CsAuSe2S in C2/c
functional: r²SCAN
energy of formation: -0.6 eV per atom

Sc₄PdIn₃ in P4/mmm, (110)-oriented surface, 9.3 Å slab
functional: r²SCAN
density of states within about 0.2 eV of the Fermi level: 0.726 states/eV per atom